RhPd8Au2 (space group C2/m) by DFT (r2SCAN) -> formation energy from the elements 0.00 eV/atom
Ca11AlP9 (space group Iba2) by r2SCAN shifted to the HSE06 gap -> refractive index for 589 nm light polarised parallel to the a-axis 3.24, refractive index nb at 589 nm 3.32, refractive index n in the crystallographic c direction at λ = 589 nm 3.32
C11H9N3O2S (space group P21) by r2SCAN+rVV10 -> occupation n_2p per N atom 2.8, barycentre of the filled part of the N 2p band referenced to the valence band edge Ev -6.42 eV, occupation n_3p per S atom 3.7, barycentre of the filled part of the S 3p band referenced to the valence band edge Ev -3.91 eV
Cs2Na2CeO4 (space group C2/m) by DFT (r2SCAN) -> formation energy from the elements -2.11 eV/atom
Ce2PmHoN4 (space group P2/m) by DFT (r2SCAN) -> distance between the nearest cerium and nitrogen atoms 2.48 Å, distance between the nearest holmium and nitrogen atoms 2.48 Å, distance between the nearest promethium and nitrogen atoms 2.54 Å
Cu2AuAsS4 (space group I-42m) by DFT (r2SCAN) -> principal EFG component Vzz at the Cu site -1.30 ×10²¹ V/m², Cu quadrupolar asymmetry parameter ηQ 0.00, modulus of the copper nuclear quadrupole coupling e²Qq/h 6.94 MHz, highest NQR transition frequency for Cu 3.47 MHz, principal EFG component Vzz at the As site 0.03 ×10²¹ V/m², principal EFG component Vzz at the S site 17.7 ×10²¹ V/m²
Sr2SnBi2 (space group P4/mbm) by r2SCAN+rVV10 -> ⟨V_Bader⟩(Sr) 21.6 Å^3, ⟨V_Bader⟩(Sn) 42.3 Å^3, ⟨V_Bader⟩(Bi) 42.8 Å^3
K3Mo2O7Br (space group P63/mmc) by r2SCAN+SOC -> spin-splitting energy ΔE (VB) 0.00 meV, α (VB spin splitting) 0.00 eV Å, conduction-electron spin splitting 0.00 meV, SOC-induced spin-splitting parameter α (conduction band) 0.00 eV Å